trigonal CsYMnBr$_{6}$ [P312, no. 149], (11-20)-oriented surface, 14.0 Å film
functional: r2SCAN+rVV10
net magnetization: 0.6 μ_B/atom